DFT results

Compound; Space group; Method; Compression modulus [GPa]
Sc2LiAgHf2Se8; Imm2; PET-MAD-S 1.6 (machine-learned potential); 55
Co5Ga6; No. 71; DFT-PBEsol; 178
SrCo2Ga2; No. 129; DFT-PBEsol; 95
Zr2AuAg; No. 99; DFT-PBEsol; 134
Sr4O3; No. 215; DFT-r2SCAN; 44
LaCN2Cl; No. 11; optPBE-vdW; 77
HfZr2Ti2N5; I4mm; SevenNet-l3i5 (machine-learned potential); 255
CuAgHgSiSe2Te2; No. 39; MACE-MPA-0+D3(BJ) (machine-learned potential); 49
Ta2VRh3Ni6; C2/m; DFT-PBEsol; 257
Na2AgI3; C2/m; DFT-r2SCAN; 22
RhSeI; No. 11; rev-vdW-DF2; 31
Mg4Zn3CdTe8; No. 5; PET-OMat-S+D3(BJ) (machine-learned potential); 42